Computed values

crystal & system & theory & result \\
\hline
P21/c HfO2 with 12.5% of the cations replaced by Bi, charge-balanced by O vacancies at 3.12% site concentration & fully relaxed, single Hf28Bi4O62 SQS & r2SCAN+rVV10 & average Bader charge of Bi 1.97 e; average Bader charge of Hf 2.72 e; average Bader charge of O -1.35 e \\
P21/c Hf0.5Zr0.5O2 with 12.5% of the cations replaced by Bi, charge-balanced by O vacancies at 3.12% site concentration & fully relaxed, single Hf14Zr14Bi4O62 SQS & r2SCAN+rVV10 & average Bader charge of Bi 1.97 e; average Bader charge of Hf 2.72 e; average Bader charge of Zr 2.68 e; average Bader charge of O -1.35 e \\